First-principles data

| formula | symmetry | functional | calculated band gap Eg [eV] |
|---|---|---|---|
| CuNi₂F₆ | P4₂/mnm | r2SCAN+U | 0.88 |
| CaNiRuP₂ | I4̄m2 | HSE06 | 0.00 |
| UTeF | P6̄m2 | HSE06 | 0.34 |
| CsRbCoCl₄ | P2₁/m | HSE06 | 4.68 |